Simulation summary

CrAl$_4$, (101) thin film, thickness ≈ 12 Å, indexed as {215} in the underlying tetragonal cell, Ga substituted for the outermost Al by PBEsol → mean distance to the closest neighbouring atom 2.606 Å, thickness t measured between outermost atomic centres 11.48 Å, nearest-neighbour distance from a substitution site to the rest of the slab 2.584 Å
ordered W$_{1.5}$Mo$_{0.5}$Cr (P4/mmm, #123), (101) face, 11.6 Å thick layer by r2SCAN → mean distance to the closest neighbouring atom 2.559 Å, extent of the slab's atomic coordinates along the surface normal 10.23 Å, min. internuclear distance 2.462 Å
La$_2$RhSn$_4$ (Amm2, #38), (010) face, 9.2 Å thick layer by PBEsol → mean distance to the closest neighbouring atom 2.800 Å, extent of the slab's atomic coordinates along the surface normal 8.071 Å, min. internuclear distance 2.530 Å
ScAg$_2$Zn (Cmcm, #63), (110) face, 10.2 Å thick layer by r2SCAN → mean distance to the closest neighbouring atom 2.748 Å, extent of the slab's atomic coordinates along the surface normal 8.010 Å, min. internuclear distance 2.677 Å